Calculated properties

compound  symmetry  system  method  remark  result
OSG (SiCOH) with one methyl group per Si atom (modeled as Si₂₂C₂₂O₃₃H₆₆)  -  reaction Si-CH3 + CH3OH → Si-OCH3 + CH4 of one molecule with one Si-CH3 bond, attack on Si bonded to 3 O and 1 C, cleaving one typical 1.84 Å bond to C that carries 3 H and 1 Si, at 110°, 111° and 113° to that bond  transition-state theory on r2SCAN+rVV10  not checked against measurements; the glass is a bond-switching model; no tunnelling or back reaction  log10 of the prefactor in s⁻¹ (including the zero-point term, 25 °C) 13.6; log10 of the rate constant in s⁻¹ (once the molecule is beside the bond, 400 °C) -3.5; log10 of the rate per bond in s⁻¹ (in equilibrium with the gas at 1 bar, 400 °C) -10.1; log10 of the prefactor in s⁻¹ (including the zero-point term, 400 °C) 12.5; log10 of the rate constant in s⁻¹ (once the molecule is beside the bond, 900 °C) 3.0; log10 of the rate per bond in s⁻¹ (in equilibrium with the gas at 1 bar, 900 °C) -4.0
the reactant complex of the gas-phase ligand exchange Mo((CH3)3CN)2(N(CH3)2)2 + BH3 → MoH((CH3)3CN)2(N(CH3)2) + BH2N(CH3)2  -  singlet  ωB97X-D3(BJ)  -  entropy at 298 K and 1 bar relative to the separated reactants -185.7 J/(mol K); Mo-B distance (additional bond between the two reactants) 2.41 Å; Mo-B Mayer bond order (additional bond between the two reactants) 0.26; Mo-H distance (additional bond between the two reactants) 2.31 Å; Mo-H Mayer bond order (additional bond between the two reactants) 0.13; total Hirshfeld charge on the first reactant's atoms 0.28 e
Al3Zr  I4/mmm  free-standing 0.83 nm thick (101) film, D023 structure, 17 atomic layers, both faces Al-terminated and cut 0.49 Å above the next Al layer  RPBE on rescaled r2SCAN geometries  -  density of states at the Fermi level 0.647 states/(eV atom)
amorphous Ga-Zn mixed oxide with a molar Ga-to-Zn ratio of 2:1  -  O atom (bonded to 3 Ga; to 4 Ga without the defect; 3.73 Å from the defect) at interstitial H (charge +1; as a hydroxyl; nearest metals Ga at 2.3 Å, Zn at 2.6 Å, Zn at 2.6 Å, Ga at 3.0 Å and Zn at 3.3 Å)  DFT (r2SCAN)  not checked against measurements; a learned potential made the glass; without the cell's charged background, about 0.2 eV higher per unit of positive charge; with the core hole its sign may differ  initial-state O 1s binding-energy shift (relative to its element's mean in the defect-free film) -0.46 eV; initial-state O 1s binding-energy shift (relative to the same atom without the defect) -0.10 eV